## Co4GeO8 [F-43m], (100) surface, no spin
r²SCAN results
ionisation energy: 5.22 eV

## Ca5Ti2N6 [C2/c], (11-1) surface
r²SCAN results
ionisation energy: 2.97 eV